First-principles data

Formula  Symmetry  System  Functional  Remark  Formation energy [eV atom⁻¹]
rhombohedral ordered Sn0.5Ge0.25Si0.25  R3m  -  DFT-r2SCAN  -  0.1
tetragonal TiW  P4/mmm  -  revPBE  doubtful: it includes the strain energy of another functional's geometry  0.2
rhombohedral PbMgS2  R-3m  -  MACE-MPA-0 (machine-learned potential)  -  -0.9
monoclinic ordered Sn0.25Ge0.25Si0.5O2  Pm  -  DFT-PBE  -  -2.0
orthorhombic strontium tin oxide  Imma  -  DFT (LDA)  -  -2.6
Hg-1223 (HgBa2Ca2Cu3O8)  -  -  DFT (LDA)  -  -2.1
trigonal AuInSe2  P3m1  -  DFT-PBEsol  -  -0.2
tetragonal PdAu2In2Sb  P-4m2  -  DFT (LDA)  -  -0.1
rhombohedral HfTi2Nb2N5  R-3m  -  DFT-PBEsol  -  -1.7
trigonal InAl2P2Sb  P3m1  -  DFT-PBE  -  -0.3
NbW3Te8  P-6m2  -  rev-vdW-DF2  -  -0.1
orthorhombic PdNi2  Immm  ferromagnetic order  DFT-r2SCAN  doubtful: it includes the strain energy of another functional's geometry  0.0
orthorhombic Sn2AsI  Pmc2_1  -  rev-vdW-DF2  -  -0.2
rhombohedral ordered Cd0.4Zn0.6Se0.4Te0.6  R3m  -  DFT-PBEsol  -  -0.4
KLi2FeO3  Cmcm  -  PBE+U  -  -1.9
monoclinic MoMnB8  P2/m  -  WC  doubtful: it includes the strain energy of another functional's geometry  -0.3